TiNi₂Ga₅ (space group #139)
functional: r2SCAN meta-GGA
elastic constant (C11): 228 GPa
elastic constant (C12): 68.7 GPa
elastic constant (C13): 92.5 GPa
elastic constant (C33): 223 GPa
elastic constant (C44): 74.0 GPa
elastic constant (C66): 68.3 GPa

CrPd₂ (space group #62)
functional: r2SCAN meta-GGA
nearest neighbours (Cr–Pd): 2.68 Å